{"compound": "Sr2AgAu6Ge", "space_group": "C2/m", "method": "r²SCAN", "electrons per atom (filled shells, Ge 4p)": 3.3, "band centre from the Fermi level (filled shells, Ge 4p) [eV]": -3.55}